1. a-SiBCN (8 at.% H, Si28B24N54C8H10 supercell), reaction B-N + H2O → B-OH + H-N of one molecule with one B-N bond, at one representative 1.49 Å bond, attacked B coordinated to 2 N and 1 C, leaving N coordinated to 1 B and 2 Si at 104° and 129° to that bond: r2SCAN+rVV10 (remark: barely checked against measurements; the glass is a bond-switching model; this glass's gap and easiest reactions may be those of defects; probably about 0.2 eV too low, to judge by coupled cluster on molecules) saddle-point energy (isolated molecule + pristine glass taken as zero) 0.95 eV, energy barrier relative to the most stable pre-reaction complex at the bond 1.68 eV
2. GaN (space group P6_3mc, hexagonal), N monovacancy at a mixed-type threading dislocation (b = a + c), 1/3⟨11-23⟩(1-100) slip system, dislocation line along [0001], lowest-energy core configuration found, 1 defect per 10.4 Å of dislocation length: HSE06 on r2SCAN geometries (remark: the same calculation in r2SCAN missed its lab check in Si; may not be converged with the cell's size) dislocation binding energy of the defect with charge +1, positive if attractive 2.78 eV
3. CoCp2 adsorbed on Si(100)-(2×1), with one H on each dimer atom, coverage 0.85 per nm², intact: r2SCAN+rVV10 (remark: not checked against measurements; the gap nearly closes, so it's sensitive to the cell and method) electronic adsorption energy ΔE_ads, exothermic negative -0.51 eV
4. methylated amorphous SiO2 with 2.8 Si-CH3/nm² and 1.4 OH/nm² (model of SiOCH), reaction O-H* + SiMe3(NHSiMe3) → O-SiMe3* + SiMe3(NH2) (SiMe3(NHSiMe3) = hexamethyldisilazane), in-plane cell area 1.45 nm²: r2SCAN+rVV10 (remark: one patch of a glass that a learned potential made; the slab may have a lower form) q_Bader of the reacting O atom at the transition state -1.61 e, q_Bader of the reacting H atom at the transition state 0.49 e, q_Bader of the reacting Si atom at the transition state 2.99 e, q_Bader of the reacting N atom at the transition state -1.72 e
5. gas-phase DI channel e⁻ + As(O)H2 → 2e⁻ + AsH2⁺ + O: r2SCAN-D4//ωB97X-D3(BJ) (remark: not checked against measurements) thermochemical onset at 0 K 13.15 eV
6. YPtP (space group P-6m2), r2SCAN structure: PBEsol + Boltzmann transport with a constant mean free path (remark: the same calculation in r2SCAN missed its lab check) apparent carrier density 1/(e·abs(⟨RH⟩)) at 295 K 2.05 ×10²² cm⁻³, Hall mobility at 295 K normalized to a 1 nm mean free path 1.79 cm²/(V s)
7. non-crystalline TiO2 with 4.1 surface OH groups per square nanometer, tetrakis(dimethylamido)hafnium adsorbed on a full inhibitor layer of ethanol (bound by EtOH + OH* → C2H5O* + H2O; 4.1 per nm²), less one molecule per cell,, supercell area 1.46 nm², p_gas = 10 Pa: transition-state theory on rev-vdW-DF2//r2SCAN+rVV10 (remark: not checked against measurements; one patch of a glass that a learned potential made; with estimated vibrations) log10 of the fractional coverage of physisorbed or chemisorbed intact molecules in equilibrium with the gas at 250 °C, not counting reactions -6.6
8. gaseous BiH2, name: bismuth dihydride: PBE0-D3(BJ)//ωB97X-D3(BJ) adiabatic ionization potential 8.25 eV
9. amorphous SiCN:H with a hydrogen content of 39 at.% (simulation cell Si36N22C28H54), reaction Si-N + H2S → Si-SH + H-N of one molecule with one Si-N bond, at one 1.79 Å bond picked for a low product, with the attacked Si bonded to 4 N, and the leaving N to 3 Si at angles of 112° and 127° to the bond, with the molecule beside it, before it reacts: r2SCAN+rVV10 (remark: the glass is a bond-switching model) net Bader charge of the silicon atom under attack 3.08 e, Bader charge on the leaving N atom -2.32 e, net atomic charge of the molecule's S from Bader analysis 0.07 e, Bader charge of the transferred hydrogen -0.03 e
10. Hf(NMe2)4 adsorbed on hydroxylated rutile SnO2(110), with 4.7 terminal OH and 4.7 bridging OH per nm², adsorbed as the whole molecule, 0.78 per square nanometre: r2SCAN+rVV10 (remark: not checked against measurements; the gap nearly closes, so it's sensitive to the cell and method; depends on the slab's thickness; at best metastable, as a reacted form is lower in r2SCAN+rVV10) electronic adsorption energy ΔE_ads, exothermic negative -1.01 eV
11. Si segregant at the coincidence interface between Rh(111) and β-Si3N4(0001), solute coverage 1 atom per 1.56 nm², 25:3 coincidence cell, 30° rotation, Si3N4 strained 2% and 2%: DFT (PBEsol) (remark: the same calculation in r2SCAN missed its lab check; an idealized interface, with no sites tried inside the Si3N4; includes a transfer of charge that parted faces wouldn't have) Δ(2γ_int) per solute atom in the Rice-Wang model, solute on the Si3N4 fracture surface (negative = embrittling) 2.33 eV
12. CNH2* → CNH* + H* on the Si-terminated C54-TiSi2(111) surface: harmonic transition-state theory on optB88-vdW//rev-vdW-DF2 (remark: the same calculation in rev-vdW-DF2 missed its lab check on barriers) log10 of the forward rate coefficient in s⁻¹ at 200 °C 4.1, log10 of the forward rate coefficient in s⁻¹ at 300 °C 5.6, log10 of the forward rate coefficient in s⁻¹ at 400 °C 6.7
13. amorphous InGaZnO4 of low density (5.53 g/cm³), Ga atom (bonded to 4 O; 2.91 Å from the defect) at an O vacancy holding one H (charge -1; as H on metal; the missing O was bonded to 2 In and 1 Ga; nearest metals Ga at 2.0 Å, In at 2.6 Å, In at 2.9 Å, Ga at 2.9 Å and Zn at 3.3 Å): r2SCAN meta-GGA (remark: such values missed their lab check; a learned potential made the glass; metals trap two of the electrons, and in HSE06 such forms are almost never as stable as charge +1) C_Q(⁷¹Ga) 13.2 MHz, electric-field-gradient (EFG) asymmetry η 0.76
14. HfZrO4 (space group Pc), Mg on Hf's site next to a vacancy of O, polar orthorhombic phase, Hf and Zr in alternate (001) planes, charge -2, on the O site with 2 Hf at 2.13 to 2.25 Å and 2 Zr at 2.13 to 2.26 Å, atom: Hf with 6 O at 2.06 to 2.21 Å, 2.1 Å from the defect: PBEsol ΔSCF on r2SCAN geometries (remark: such values missed their lab check, which had only other elements; the frozen core may make Hf's shifts 10 to 20% too large) ΔBE(Hf 4f) vs. defect-free bulk -1.05 eV
15. non-crystalline HfO2 with 6.7 surface OH groups per square nanometer, reaction O-H* + Ru(tmm)(CO)3 → O-Ru(CO)3(tmm·H)* (Ru(tmm)(CO)3 = tricarbonyl(trimethylenemethane)ruthenium) at a full inhibitor layer of acetylacetone (enol) (bound by Hacac + OH* → C5H7O2* + H2O; 3.3 per nm²), less one molecule per cell,, supercell area 1.19 nm², p_gas = 10 Pa: transition-state theory on rev-vdW-DF2//r2SCAN+rVV10 (remark: not checked against measurements; a higher saddle may lie on the way; an unconfirmed saddle; one patch of a glass that a learned potential made; the product can fall back, so it assumes a further step that takes 1 s; with estimated vibrations) lg(r_net / s⁻¹) per site, competing pathways excluded, T = 150 °C -28.7, lg(r_net / s⁻¹) per site, competing pathways excluded, T = 250 °C -26.0, lg(r_net / s⁻¹) per site, competing pathways excluded, T = 350 °C -24.1
16. adsorbed NH on Rh(111) with preadsorbed F at 13.9 atoms/nm², slab cell with a surface area of 1.01 nm²: RPBE//rev-vdW-DF2 (remark: the same calculation in rev-vdW-DF2 missed its lab check on clean surfaces) E_form using NH3 gas and H2 gas as references 2.23 eV, E_ads − E_ads(clean surface), positive if weaker 1.97 eV
17. bare monoclinic ZrO2(-111), F atom (in F5W; bonded to W; 1.3 Å above the adsorbate-free surface's top heavy atom) of reacted WF6 (split into F5W (on O and Zr) and F (on Zr)), coverage 0.75 per nm²: PBEsol ΔSCF on r2SCAN+rVV10 geometries (remark: not checked against measurements; other products may be lower) F 1s core-level shift with respect to W-bound F in gaseous WF6 -2.84 eV
18. rock-salt TiC, F_i, lowest-energy state along the hop path: DFT (PBEsol) (remark: a rival form or path lies close; not checked against measurements) relaxation volume ΔV_rel 10.3 Å^3
19. non-crystalline Al2O3 with 7.2 surface OH groups per square nanometer, dicarbonyl(cyclopentadienyl)cobalt adsorbed, supercell area 1.11 nm², p_gas = 10 Pa: transition-state theory on rev-vdW-DF2//r2SCAN+rVV10 (remark: not checked against measurements; includes a surface proton's move; one patch of a glass that a learned potential made; the slab has a lower form) log10 of the fractional coverage of physisorbed or chemisorbed intact molecules in equilibrium with the gas at 250 °C, not counting reactions -7.6
20. hydrogen interstitial defect in amorphous In-Ga-Zn oxide of metal composition In:Ga:Zn = 2:1:1, model 8 (171 atoms/cell): HSE06 (relaxed in HSE06) + transition-state theory with r2SCAN prefactors (remark: a learned potential made the glass; the activation energy is too high, to judge by measurements) base-10 logarithm of the defect diffusivity in cm²/s at 100 °C in the +1 charge state -23.1, base-10 logarithm of the defect diffusivity in cm²/s at 200 °C in the +1 charge state -18.6, base-10 logarithm of the defect diffusivity in cm²/s at 300 °C in the +1 charge state -15.6, base-10 logarithm of the defect diffusivity in cm²/s at 400 °C in the +1 charge state -13.5
21. zinc-blende GeSi (space group F-43m), interstitial O, ordered model, neutral, 1e20 defects/cm³: HSE06 (partly with r2SCAN force constants) + T-matrix and Boltzmann transport (remark: the same calculation in r2SCAN missed its lab check; from a small supercell, whose images affect the defect strongly; the real, disordered material conducts heat much less well; rough, as an atom is too loosely held to be harmonic) lattice thermal conductivity κL at 300 K with the defect modeled as a massless force-constant perturbation 65.7 W/(m·K)
22. one Mg atom on free-standing monolayer 1H-MoSe2 with one Se vacancy in the upper face: RPBE on r2SCAN+rVV10 geometries (remark: not checked against measurements; assumes that the spin changes freely) penetration barrier from above, relative to the landing site 4.19 eV, energy barrier for penetration through the sheet from below, measured from the landing site 3.07 eV
23. gas-phase reaction Bi(SiH3)Cl2 → BiCl2 + SiH3: PBE0-D3(BJ) d(Bi-Si) to the leaving ligand in the reactant 2.680 angstrom, total bond order to the leaving ligand (Wiberg-Mayer analysis) 0.96, relaxed bond force constant k_relaxed for the bond that dissociates 119 N/m, net charge on the dissociating ligand in the undissociated reactant from Bader analysis 0.07 e, electronic dissociation energy to unrelaxed fragments 215 kJ/mol
24. cyclo[C(CH2CH2)CHCHCHCHCH]* on Ru(10-15): rev-vdW-DF2 (remark: this method missed its lab check) E_form using CH4 gas and H2 gas as references 5.09 eV
25. aqueous conversion of [Zr(C2O4)(H2O)6]²⁺ (dodecahedral, singlet, ligand bound by 2 carboxyl O) to [Zr(C2O4)(H2O)7]²⁺ (capped square antiprismatic, singlet, ligand bound by 2 carboxyl O), balanced by liquid water; ligand, in any protonation state: oxalate: LC-ωPBE-D3(BJ)/SMD//B3LYP-D4 with no outer waters (remark: not checked against measurements) standard Gibbs energy difference (products − reactants) at 25 °C 39.2 kJ/mol
26. gas-phase dissociation SnCl2(PMe3) → SnCl2 + PMe3: PBE0-D3(BJ)//ωB97X-D3(BJ) (remark: not checked against measurements) BDE at 0 K 1.21 eV
27. elementary step RhCl(CO)2* + AlCl3* → AlCl4* + Rh(CO)2* on Al/Rh-terminated RhAl(110): rev-vdW-DF2 (remark: this method puts whole depositions too far uphill) reaction energy with each species adsorbed separately -0.31 eV
28. cleavage of free CF3OCHF2⁺ into CF3OCHF and F with the charge retained on the F fragment, parent molecule: difluoromethyl trifluoromethyl ether: ωB97M-V//ωB97X-D3(BJ) (remark: not checked against measurements; the ion is at best metastable) E_diss at 0 K 10.16 eV
29. dissociative attachment process e + GeFCl2 → Cl⁻ + GeFCl in the gas phase: PBE0-D3(BJ)//ωB97X-D3(BJ) (remark: not checked against measurements) thermochemical onset at 0 K -1.61 eV
30. bare W(110), reaction HfCp(NMe2)3 → C11H22HfN3* + H* (by C-H scission; HfCp(NMe2)3 = (cyclopentadienyl)tris(dimethylamido)hafnium) at a full inhibitor layer of 3-hexyne (bound by hexyne → C6H9* + ½ H2; 3.4 per nm²), less one molecule per cell,, 1.48 nm² cell, gas at 10 Pa: transition-state theory on optB88-vdW//r2SCAN+rVV10 (remark: not checked against measurements; with estimated vibrations) Arrhenius activation energy of the reaction from the adsorbed state at 250 °C 1.16 eV, log10 k_fwd (k_fwd in s⁻¹, adsorbed reactant) at 250 °C 2.0, common logarithm of the rate coefficient for the reverse process (per second) at 250 °C 8.5, log10 of the reactive sticking coefficient at 250 °C -10.5
31. β-Si3N4, As_N, 6h N position, q = +2, off-site As in a V_N–As_i-like configuration: HSE06 (partly with r2SCAN force constants) + T-matrix (remark: not checked against measurements; the defect's scattering is probably a little low; a weak resonance can come from the cell's size; this method makes the pure crystal's conductivity far too high) resonance frequency for phonon scattering 3.1 THz
32. bixbyite Y2O3, V_O-V_O pair, charge-state-specific ground-state geometry: DD-r2SCAN (remark: the supercell may bias an open shell's anisotropy; not checked against measurements) lowest principal value of the elastic dipole tensor for q = -1, EF = E_VBM (positive = expansive) 2.7 eV, intermediate principal value of the elastic dipole tensor (positive = expansive) for charge state -1, Fermi level at the VBM 5.0 eV, P_max(q = -1, EF = E_VBM), largest eigenvalue of the elastic dipole tensor (positive = expansion) 5.1 eV